DFT results

Fe_2 on clean β-Si3N4(0001), minimum-energy configuration found, non-reacted with the surface; rev-vdW-DF2 (remark: the same calculation in r2SCAN+rVV10 missed its lab check; the surface is metastable, as it has a lower form); energy released per atom when isolated adatoms aggregate into the cluster (positive if exothermic) -0.13 eV; single-atom removal energy, referenced to an isolated adatom on the surface -0.27 eV; ΔE per atom relative to bulk metal 0.56 eV; mean adsorption energy per atom relative to free atoms (positive = exothermic) 4.47 eV
a 3-atom Ta cluster on monolayer 1T-SnS2, lowest form found, including any reaction with the surface; rev-vdW-DF2 (remark: the same calculation in r2SCAN+rVV10 missed its lab check; it reacts with the surface, and a lower structure may well be missing); energy released per atom when isolated adatoms aggregate into the cluster (positive if exothermic) 1.31 eV; ΔE per atom relative to bulk metal -0.58 eV; mean adsorption energy per atom relative to free atoms (positive = exothermic) 8.83 eV